Simulation summary

## Ga2Al4As5P (space group P3m1)
PBEsol results
volume: 22.4 Å³/atom

## Rh5Co (space group P-3m1), (0001)-plane biaxial strain: +0.5%
MACE-MPA-0 (machine-learned potential) results
volume: 13.9 Å³/atom